First-principles data

crystal	symmetry	system	functional	remark	initial-state chemical shift of the F 1s binding energy with respect to the defect-free host, averaged over 3 atoms located 2.4 Å from the center of the defect [eV]	initial-state chemical shift of the Ca 2p binding energy with respect to the defect-free host, averaged over 3 atoms located 2.9 Å from the center of the defect [eV]	initial-state chemical shift of the F 1s binding energy with respect to the defect-free host, averaged over 3 atoms located 3.0 Å from the center of the defect [eV]	mean F 1s BE shift vs. defect-free bulk in the initial-state approximation (3 atoms 3.6 Å from the defect centre, lower-valued of 2 groups at this distance) [eV]	F 1s BE shift vs. defect-free bulk in the initial-state approximation (single atom 3.6 Å from the defect centre, higher-valued of 2 environments at this distance) [eV]	initial-state F 1s BE shift vs. pristine bulk (one atom, 4.0 Å from defect center) [eV]
CaF2	Fm-3m	La on Ca's site next to O on F's site, charge 0	r²SCAN	such values missed their lab check, which had only other elements	0.33	-0.32	0.41	-0.16	0.26	-0.06